HfSn₂S₅Se in Cm, sheet, 2L
functional: HSE06@PBE
CBM depth below vacuum: 5.32 eV

rock-salt PbSe in Fm-3m, (001) surface, 12.5 Å film
functional: HSE06
CBM depth below vacuum: 3.28 eV
experimental value: PbSe (Fm-3m): electron affinity 4.2 eV

(112̄0)-oriented delafossite CuInO₂ surface, 5.0 Å slab
functional: PBEsol
CBM depth below vacuum: 4.29 eV

(101̄0)-oriented AlN surface, 16.2 Å slab
functional: PBE+D3(BJ)
CBM depth below vacuum: 2.86 eV
experimental value: AlN (P63mc): electron affinity 1.9 eV

(100)-oriented KMgBi surface in P4/nmm, 9.7 Å slab
functional: BLYP
CBM depth below vacuum: 2.25 eV

(110)-oriented ScAlN₂ surface in P4/mmm, 8.6 Å slab
functional: r2SCAN
CBM depth below vacuum: 1.91 eV

GeBiSbTe4, sheet
functional: LDA
remark: doubtful
CBM depth below vacuum: 5.17 eV

GeSb₂S₂Te₂ in R3m, sheet, 2L
functional: LDA
remark: doubtful
CBM depth below vacuum: 3.39 eV

Li₂VAlO₄, (100) film, approximately 10 Å thick, indexed in the ordered unit cell, with Co on the outermost V sites
functional: PBEsol
CBM depth below vacuum: 3.52 eV

rutile HfO2 in P42/mnm, (110) surface, 6.9 Å film
functional: revPBE
CBM depth below vacuum: 3.21 eV
experimental value: HfO2 (phase not stated): electron affinity 2.5 eV

SnPtS₄, sheet
functional: LDA
CBM depth below vacuum: 5.15 eV

In3GaN4 in R3m, (11-20) surface, 3.4 Å film
functional: r2SCAN
CBM depth below vacuum: 4.14 eV

ZrSn₂S₆ in C2/m, sheet, 1-layer slab
functional: HSE06@PBE
CBM depth below vacuum: 5.31 eV

Pt₄SeS₇ in P3m1, sheet, 3L
functional: PBE+D3(BJ)
remark: doubtful
CBM depth below vacuum: 5.01 eV

(100)-oriented Sr₂Ca₂SiGe surface in Pmn2₁, 9.8 Å slab
functional: MS2
CBM depth below vacuum: 2.52 eV

(110)-oriented zinc blende CdS surface, 6.2 Å slab
functional: HSE06
CBM depth below vacuum: 3.65 eV
experimental value: CdS (P63mc): electron affinity 4.5 eV (approximate value)

orthorhombic MgSiN2 in Pna21, (010) surface, 16.2 Å film
functional: PBEsol
CBM depth below vacuum: 2.48 eV

(112̄0)-oriented GaInAsSb surface in P3m1, 8.7 Å slab
functional: PBE
CBM depth below vacuum: 3.95 eV

(001)-oriented rock salt CaS surface in Fm3̄m, 5.6 Å slab
functional: PW91
CBM depth below vacuum: 2.23 eV

(101̄0)-oriented wurtzite InP surface in P6₃mc, 14.6 Å slab
functional: revPBE
CBM depth below vacuum: 4.15 eV
experimental value: InP (F-43m): electron affinity 4.5 eV

Al2AsBi in R3m, (11-20) surface, 8.5 Å film
functional: HSE06
CBM depth below vacuum: 3.81 eV

3R-MoS2 in R3m, sheet, 4 layers
functional: HSE06
remark: doubtful
CBM depth below vacuum: 4.02 eV
experimental value: MoS2 (P63/mmc): electron affinity 4 eV

ZrPtS2Se2, I substituting for S (next to 1 Pt and 2 Zr) in a sheet, 8.33% I
functional: HSEsol
remark: doubtful
CBM depth below vacuum: 5.26 eV

3R-MoSe₂, sheet, 4L
functional: PBE0@PBE
remark: doubtful
CBM depth below vacuum: 3.56 eV

Bi₂Te₂S in R3̄m, sheet, 3L
functional: PBE+D3(BJ)
CBM depth below vacuum: 4.58 eV

Lu2S3 in R-3c, (0001) surface, 9.0 Å film
functional: PBE
CBM depth below vacuum: 4.59 eV

(100)-oriented HfZrO₄ surface in Pmmn, 5.4 Å slab
functional: PBE
CBM depth below vacuum: 2.32 eV

(010)-oriented Ga₃As₂Sb surface in Cc, 3.6 Å slab
functional: PBEsol
CBM depth below vacuum: 3.67 eV

(0001)-oriented beta-Si₃N₄ surface in P6₃/m, 5.8 Å slab
functional: PBEsol
CBM depth below vacuum: 3.92 eV
experimental value: Si3N4 (amorphous): electron affinity 2.1 eV

(001)-oriented rock salt PbS surface, 14.8 Å slab
functional: PW91
CBM depth below vacuum: 3.48 eV
experimental value: PbS (Fm-3m): electron affinity 4.6 eV (300 K)

WSSe in P3̄m1, sheet, 4L
functional: r2SCAN
CBM depth below vacuum: 3.64 eV

(100)-oriented CsCNS surface in Pnma, 4.0 Å slab
functional: PBEsol
CBM depth below vacuum: 1.51 eV